DFT results

| Formula | Symmetry | System | Functional | Remark | Result |
|---|---|---|---|---|---|
| CrCo3 | P63/mmc | - | OFR2 | - | largest atom-resolved magnetic moment 1.35 μ_B; magnetisation μ_0M 0.27 T; magnitude of the spin polarization at the Fermi level 86 % |
| LiYO2 | P63/mmc | - | HSE | - | computed VBM–CBM gap 4.89 eV |
| Nb₂SiTe₄ | P2₁/c | - | the study of doping limits (r2SCAN+rVV10, against HSE06's band edges) | - | lowest Fermi level attainable by p-type doping, referenced to the VBM -1.13 eV; n-type Fermi-level limit below E_C -0.60 eV |
| Hf₃O₈Sn | Pmmm | (1 0 0) surface | r²SCAN | - | surface energy γ 1.35 J m⁻² |
| Ge₈In₂N₁₄PbSr | P4̄ | - | r²SCAN | - | atomic volume 12.7 Å³/atom |
| L10 FePt | P4/mmm | (101) surface, slab: large | RPBE | - | E_ads(F) from RPBE -0.46 eV |
| CaCu₂O₄ | Ccce | - | GGA-PBEsol | - | formation energy per atom -1.28 eV/atom |
| Ba2Ru3O10 | C2/m | - | r²SCAN | - | atomic volume 13.0 Å³/atom |
| Ca₄MgNi | F4̄3m | (1 1 0) surface, no spin | r²SCAN | - | surface energy γ 0.64 J m⁻² |
| AgHf₂HgZr₄ | Pmmm | - | r2SCAN+rVV10 | - | magnetic moment 0.00 μ_B/atom |
| FMgSbSr | P4/nmm | - | r²SCAN | - | formation energy per atom -2.16 eV/atom |
| La₂O₆Te | P321 | - | r2SCANh | - | formation energy per atom -2.73 eV/atom |
| Cu2AlSi4O11(OH) | P1 | - | r2SCAN+U+rVV10 | the magnetic order is undecided | magnetic moment 0.10 μ_B/atom |
| In₅LiS₄Se₄ | F4̄3m | - | GLLB-SC | - | computed ΔE_g (smallest vertical gap minus band gap, GLLB-SC) 0.10 eV |
| SSc₃Se | P4/nmm | - | r2SCAN+D4 | the magnetic order is undecided | largest atom-resolved magnetic moment 0.20 μ_B; magnetisation μ_0M 0.00 T; magnitude of the spin polarization at the Fermi level 0.00 %; magnetic energy difference ΔE = E_other − E_FM (lowest-energy other order) -4 meV per magnetic atom |
| Li3DyAs2 | P-3m1 | - | r²SCAN | 4f moments left out | magnetic moment 0.00 μ_B/atom |